Calculations on a Zn atom (neighbours O at 1.99, 2.00 and 2.01 Å; H at 1.61 Å; nearest metal Zn at 3.05 Å; 1.61 Å from the defect) at interstitial H (charge -1; as H on metal; nearest metals Zn at 1.6 Å, Zn at 1.8 Å, Zn at 2.5 Å, In at 2.9 Å and Zn at 3.3 Å) in amorphous In-Zn mixed oxide with a molar In-to-Zn ratio of 1:2 with r²SCAN ΔSCF (remark: not checked against measurements; a learned potential made the glass; usually not the lowest form at this charge; without the cell's charged background, about 0.2 eV higher per unit of positive charge) yield a XPS chemical shift ΔE_b of the Zn 2p level relative to its mean in the defect-free film of 0.00 eV.